Calculated properties

amorphous In-Zn oxide (In:Zn = 5:1), In atom (bonded to 6 O; 3.09 Å from the defect) at interstitial H (charge -1; as a hydroxyl; nearest metals Zn at 2.5 Å, In at 2.6 Å, In at 2.6 Å, In at 2.7 Å and In at 3.1 Å); r²SCAN (remark: not checked against measurements; a learned potential made the glass; it may ionize in a larger cell; metals trap two of the electrons, and in HSE06 such forms are almost never as stable as charge +1; includes a lasting rearrangement of the glass; without the cell's charged background, about 0.2 eV higher per unit of positive charge; with the core hole its sign may differ); In 1s binding energy shift without final-state effects, relative to the In average in the defect-free film 0.42 eV; initial-state In 1s core-level shift (CLS) from the same atom's binding energy in the pristine structure 0.03 eV
reaction Ru(tmm)(CO)3* → Ru(tmm)(CO)2* + CO* on Al-terminated RuAl(100) precovered with 5.0 C2H5 per nm², 1.61 nm² cell, tmm: trimethylenemethane; rev-vdW-DF2 (remark: this method missed its lab check on clean surfaces' barriers; DFT didn't follow the whole path; it binds differently on the clean surface); coverage-induced shift of the transition-state energy from its clean-surface value, both relative to the gas phase 2.89 eV
oxidation of the Ge–Si bond in SiGe (modeled by the cluster Ge(SiH3)(OH)2-SiH3) by H2O2 combined with NH3 in aqueous solution, alternative pathway (not the lowest found), stepwise oxidation, +3 explicit H2O, 1 M etchant preassociated; LC-ωPBE-D3(BJ)/SMD//B3LYP-D4 (remark: this method missed its lab check; ωB97M-V's barriers for Ge and SiGe are far above those from measured etch rates); largest free energy barrier at 25 °C measured from the reactants or any preceding minimum 80.5 kJ/mol
2H-MoS2 (P63/mmc) with Re on 4.17% of the Mo sites (7.7×10²⁰ cm⁻³), bulk layered crystal, periodic array of neutral dopants, at the undoped r2SCAN+rVV10 lattice, no spin-orbit coupling; r2SCAN on r2SCAN+rVV10 geometries (remark: the same calculation in HSE06 missed its lab check); computed band gap change of the undoped host at the same electron concentration in a jellium background -0.004 eV
ordered Mg0.125Zn0.875Se [F-43m, No. 216], point defect Sb(Se), ordered alloy, 16e site, CN = 4 (Zn), mean bond 2.47 Å, μi set to the pure elemental phases; HSE (remark: not checked against measurements); E_form (EF at midgap) 2.75 eV; lowest-formation-energy charge state at midgap -1 e; defect formation energy of the +2 charge state for EF at the valence band edge 2.33 eV; defect formation energy of the +1 charge state for EF at the valence band edge 2.49 eV; defect formation energy of the 0 charge state for EF at the valence band edge 2.89 eV; defect formation energy of the -1 charge state for EF at the valence band edge 4.00 eV
diamond cubic Si [Fd-3m], Zn on Si's site next to interstitial Ni, charge -1, spin 1/2, about Cs symmetry, nucleus: Zn with 4 Si at 2.31 to 2.52 Å and 1 Ni at 2.38 Å, part of the defect, 2.38 Å from the atom with the most spin; HSE (remark: the isotropic part lacks core polarization); smallest-magnitude principal value of the ⁶⁷Zn hyperfine tensor -8.87 MHz; ⁶⁷Zn HFC tensor eigenvalue of intermediate magnitude 9.23 MHz; ⁶⁷Zn HFC tensor eigenvalue of greatest magnitude -10.8 MHz
anation of [Rh(H2O)6]³⁺ by C3H3N2⁻ in aqueous medium to yield [Rh(C3H4N2)(OH)(H2O)4]²⁺ and H2O, ligand, in any protonation state: pyrazole; r2SCAN-D4/SMD//B3LYP-D4 with no outer waters (remark: the same calculation in ωB97M-V/SMD missed its lab check; the method's mean absolute error on like measurements is 10.1 log units); log stability constant (log₁₀ K) at 25 °C 36.6
amorphous In-Ga-Zn oxide (In:Ga:Zn = 1:1:2), Ga atom (neighbours O at 1.83, 1.86 and 1.88 Å; H at 1.61 Å; nearest metal Ga at 3.05 Å; 1.61 Å from the defect) at an O vacancy holding two H (charge 0; as two H on metals; the missing O was bonded to 1 Ga and 2 Zn; nearest metals Ga at 1.9 Å, Zn at 1.9 Å, Zn at 2.1 Å, Zn at 3.1 Å and Ga at 3.3 Å); r²SCAN (remark: such values missed their lab check; a learned potential made the glass); ⁷¹Ga quadrupolar coupling constant C_Q -18.8 MHz; quadrupole asymmetry parameter η 0.55